| Compound | Space group | Case | Functional | Remark | Result |
|---|---|---|---|---|---|
| HfZr2Ta3N6 | P3m1 | Na_Ta center (site 1 of 3), on 1 of 12 sublattice sites | GGA-PBEsol | - | energy of substitution 2.48 eV |
| W3Mo2S5Se5 | Cm | - | rVV10 | - | hole conductivity effective mass (directional harmonic mean) 0.821 m₀ |
| BaMgCu2 | R-3m | Ga substituting for Mg, 1 in 8 | optB88-vdW | - | density of states N(E) averaged over approximately EF ± 0.4 eV 0.532 states/eV per atom |
| Bi2Sb4Se3Te6 | Cm | two-dimensional crystal, 2 monolayers | PBEsol+D3(BJ) | doubtful | IP 4.88 eV |